Simulation summary

r²SCAN, from the Fermi surface run on fluorite-type CoSi2 in Fm-3m finished: mean intraband plasma frequency = 6.54 eV [lab value: plasma energy 5.8 eV (optical)]
r2SCAN meta-GGA run on BaRu2As2 in Fddd finished: ΔHf = -0.70 eV per atom
r²SCAN+rVV10 run on B14As3P11 (31-2) surface in C2 finished: surface formation energy = 2.18 J/m2
r2SCAN meta-GGA run on Sn2Rh2Na in P4/mbm finished: bulk modulus B = 122 GPa
r²SCAN+rVV10 run on Cd3BeTe4 in P63mc finished: atomic volume = 31.1 A^3/atom
r2SCAN meta-GGA run on AlB2-type MgB2, dilute-limit Y incorporation finished: ΔH_sol(Y on Mg site) = -1.21 eV, solution energy of Y on the Mg site at saturation = 1.22 eV, ΔV per Y-for-Mg substitution = 8.8 Å^3, Eb(Y_Mg–vacancy) = 0.11 eV
r2SCAN meta-GGA run on Nb2NiO6 in P42/mnm finished: magnetic moment = 0.00 μB per atom
HSE06 hybrid DFT run on GeSi4H2I in C2/m finished: theoretical energy gap = 1.82 eV
the study of doping limits (r²SCAN+rVV10, against HSE06's band edges) run on ZnMg11Se12 in P3m1 finished: p-type doping limit above the VBM = 0.42 eV, n-type pinning energy below the CBM = 1.00 eV, lower of the n-type and p-type doping limits = 0.42 eV
r²SCAN+rVV10 run on Cu2CaBa2Si2 (0001) surface in R-3m finished: work function = 2.86 eV
r2SCAN meta-GGA run on Hf4GaPb2N2 in P-6m2, (0001) surface finished: surface formation energy = 0.06 J/m2
r2SCAN meta-GGA run on Th2La3Si3C in P63/mcm finished: ΔHf = -0.53 eV per atom